[r2SCAN+rVV10] freestanding (111)-oriented ZrO2 thin film 6 cation layers thick, cut from the ferroelectric orthorhombic Pca2_1 phase, polar axis c, with 1 × (OH⁻ added on the positive face and H⁺ added on the negative face), doped with 2 N for O and 1 O vacancy per 46 Å² cell, dopants in the outermost cation layer at the polarization's positive face (remark: not checked against measurements; includes a lasting rearrangement of the host): mean doping-induced bond-vector change in cation layer 1 from the positive polar face = 0.40 Å, mean doping-induced bond-vector change in cation layer 2 from the positive polar face = 0.08 Å, mean doping-induced bond-vector change in cation layer 3 from the positive polar face = 0.02 Å, mean doping-induced bond-vector change in cation layer 4 from the positive polar face = 0.01 Å, mean doping-induced bond-vector change in cation layer 5 from the positive polar face = 0.00 Å, mean doping-induced bond-vector change in cation layer 6 from the positive polar face = 0.00 Å
[r2SCAN+rVV10] (10-10) slab in vacuum with 6 cation layers cleaved from bulk wurtzite GaN (space group P6_3mc), 2×1 cell, bare, doped with 1 Sc for Ga per 33 Å² cell, dopants in the outermost cation layer (remark: not checked against measurements): mean change on doping in the bond vectors of cation layer 1, counted from the face near the dopants = 0.15 Å, mean change on doping in the bond vectors of cation layer 2, counted from the face near the dopants = 0.02 Å, mean change on doping in the bond vectors of cation layer 3, counted from the face near the dopants = 0.01 Å, mean change on doping in the bond vectors of cation layer 4, counted from the face near the dopants = 0.00 Å, mean change on doping in the bond vectors of cation layer 5, counted from the face near the dopants = 0.00 Å, mean change on doping in the bond vectors of cation layer 6, counted from the face near the dopants = 0.00 Å